At the PBE0-D3(BJ)/SMD//B3LYP-D4 with no outer waters level, [Rh(H₂O)₆]³⁺ + C₃H₄N₂ ⇌ [Rh(C₃H₄N₂)(H₂O)₅]³⁺ + H₂O in water (ligand, in any protonation state: pyrazole) (remark: the same calculation in ωB97M-V/SMD missed its lab check; the method's mean absolute error on like measurements is 10.0 log units) shows a log10 of the binding constant at 25 °C of 10.5.
At the PBEsol ΔSCF on r²SCAN+rVV10 geometries level, a surface Ta atom (bonded to 3 N, and to 2 O of the adsorbate; level with the adsorbate-free surface's top heavy atom; one of 3 alike) beside reacted RuO4 (split into Ru (on Ta) and 4 × O (on Ta)) on bare θ-TaN(0001), ending in Ta (1.12 nm⁻² coverage) (remark: its lab check passed, but had no case like this; the surface is metastable, as it has a lower form; other products may be lower) shows a core-level Ta 4f7/2 binding-energy shift (relative to the substrate's own line) of -0.15 eV.
According to r²SCAN, molybdenum substituted for nickel at the coincidence interface of NiAl(110) and oxygen-terminated alpha-quartz SiO₂(0001) (area per solute 1.74 nm², supercell with 15:8 surface cells, rotation angle 30°, in-plane strains in SiO₂ of 2.9% and 0.8%) (remark: not checked against measurements; an idealized interface, with no sites tried inside the SiO2; the partner has distorted) has a segregation energy from a substitutional site in bulk NiAl (negative if bound) (most stable site) of -1.10 eV.
At the TASK level, a Si dangling bond (backed by three Si) with added O near the interface of HfSiO4 on Si(001) (0.6 Å into the Si from interface 2, the lower (001) face of Si against HfSiO4) (remark: one site in one model; one charge is only metastable; a lower structure may be missing; the passivant also bonds to other atoms; the defect moves or rebonds away from this site; includes a wider rearrangement of the stack; the same calculation in HSE06 missed its lab check) shows a transition level above valence band of Si (0/-1) of -0.82 eV.
At the r²SCAN+rVV10 level, an isolated Mg adatom at a close-packed step edge of Ag(100) shows a distance to the nearest Ag atom (at the step's foot) of 2.75 Å, a Bader charge (at the step's foot) of 1.21 e and a magnitude of its Hirshfeld spin moment (at the step's foot) of 0.00 μB.
At the rev-vdW-DF2 level, Pd_Si in CoSi(100) (Co/Si-terminated, site depth 4.4 Å) shows a height of Pd above the clean surface's top atoms of -4.36 Å, a displacement of Pd from the lattice site of 0.06 Å, a distance from Pd to the nearest Co of 2.51 Å, a distance from Pd to the nearest Si of 2.62 Å, a Bader charge of Pd of -0.47 e and a largest displacement of a host atom of 0.28 Å.
At the RPBE-D3//r²SCAN+rVV10 level, TaCl₅ on hydroxyl-covered wurtzite ZnO(0001), bridging OH density 5.6 nm⁻² (coverage 0.92 per nm², reacted: split into TaCl4 (on O and Zn) and Cl (on Zn), 1 Ta-Cl bond opened) (remark: not checked against measurements; the slab has an unscreened polarization field; other products may be lower) shows a reactive adsorption energy from the gas (negative if exothermic) of -4.59 eV.
According to ωB97X-D3(BJ), the homogeneous gas reaction in which TaF₅ and BBr₃ swap ligands to yield TaBrF₄ and BBr₂F has a reaction entropy at 298 K and 1 bar of 16.5 J/(mol K) and a zero-point contribution to the reaction enthalpy of 1.9 kJ/mol.
At the r²SCAN ΔSCF on r²SCAN+rVV10 geometries level, an O atom (in CH3O3S; bonded to S; accepting an H bond from O) of reacted MeSO3H (split into CH3O3S (on Zr) and H (on O)) on hydroxylated monoclinic ZrO₂(1̄11) surface (4.5 bridging OH/nm²) (0.75 nm⁻² coverage) (remark: not checked against measurements; other products may be lower) shows an initial-state part of the O 1s shift (relative to O bonded to S in gaseous MeSO3H) of 0.09 eV.
At the r²SCAN+rVV10 level, a surface O atom (bonded to 2 Hf; 0.8 Å below the adsorbate-free surface's top heavy atom) beside reacted hexafluorobutadiene (turned into C4HF6 (with H from the slab, on Hf and O)) on hydroxylated monoclinic HfO₂(001) surface (7.6 bridging OH/nm²) (0.95 nm⁻² coverage) (remark: other products may be lower) shows a shortest bond length O-Hf of 1.96 Å and a longest bond length O-Hf of 2.02 Å.
At the DD-r²SCAN + one-dimensional multiphonon theory with HSE06 coupling level, Au on In's site in bixbyite In2O3 (Ia-3) (on the In site with 6 O neighbours at a mean 2.18 Å, net spin 0 μB at charge +2 and 1 μB at charge +1) (remark: one charge is never the lowest (negative U); the carrier changes its orbital on the way; from an extrapolated curve; other routes probably dominate; such values missed their lab check badly, and real capture can be far faster) shows a direct multiphonon capture cross-section at 300 K (electron capture at charge +2) of 4.2e-15 cm².
According to PBEsol ΔSCF on r²SCAN+rVV10 geometries, a surface W atom (bonded to 10 W, and to W of the adsorbate; level with the adsorbate-free surface's top heavy atom) beside the adsorbed product of the step WF5* → WF4* + F* (earlier: WF6 dissociates at its bond to F) on bare W(110) (coverage 0.88 per nm²) (remark: its lab check passed, but had no case like this; the product may have lower forms) has a core-level W 4f7/2 binding energy (from the Fermi level, calibrated to one measured line) of 31.05 eV and a core-level W 4f7/2 binding-energy shift (relative to the substrate's own line) of -0.34 eV.
According to r²SCAN+rVV10, an isolated slab with 6 metal-atom layers built from bulk ferroelectric Pca21 ZrO₂ in the (100) orientation (polar axis: c, supercell: 1×2 (51 Å²), surfaces: bare, defects per supercell: 2 Ga_Zr + 1 V_O, dopant position: second cation layer) (remark: not checked against measurements; includes the doped film's leaving its phase) has a mean change on doping in the bond vectors of cation layer 1 (counted from the face near the dopants) of 0.59 Å, a mean change on doping in the bond vectors of cation layer 2 (counted from the face near the dopants) of 0.71 Å, a mean change on doping in the bond vectors of cation layer 3 (counted from the face near the dopants) of 0.66 Å, a mean change on doping in the bond vectors of cation layer 4 (counted from the face near the dopants) of 0.34 Å, a mean change on doping in the bond vectors of cation layer 5 (counted from the face near the dopants) of 0.56 Å and a mean change on doping in the bond vectors of cation layer 6 (counted from the face near the dopants) of 0.22 Å.
At the r²SCAN level, an O atom (bonded to 2 In, 1 Ga and 1 Zn; 3.91 Å from the defect) at interstitial H (charge -1; as H on metal; nearest metals In at 1.8 Å, In at 2.3 Å, In at 2.7 Å, In at 3.0 Å and Ga at 3.2 Å) in amorphous In-Ga-Zn-O (In:Ga:Zn = 3:1:1) (remark: not checked against measurements; a learned potential made the glass; usually not the lowest form at this charge; without the cell's charged background, about 0.2 eV higher per unit of positive charge; with the core hole its sign may differ) shows an initial-state O 1s binding-energy shift (relative to its element's mean in the defect-free film) of -0.09 eV and an initial-state O 1s binding-energy shift (relative to the same atom without the defect) of -0.01 eV.
According to HSE, a cadmium substitutional on silicon (CdSi) in alpha-quartz O₂Si (charge +2, spin 2, about C2 symmetry, nucleus: O with 2 Si at 1.59 to 1.63 Å, 2.47 Å from the atom with the most spin, mean of 2 alike) (remark: a lower, rearranged state exists; the ground state is unsure) has a net p spin on the atom (in its PAW sphere) of 0.093 electrons.
According to r²SCAN+rVV10, an isolated Cr adatom at the B-type step (triangular microfacet) on Hf(0001) (remark: the slab's magnetism may be an artefact) has an energy at the step's foot relative to the terrace of -0.481 eV.